## TaFeTe3 (P21/m)
HSE06+D3(BJ) results
net magnetic moment: 0.5 μB/atom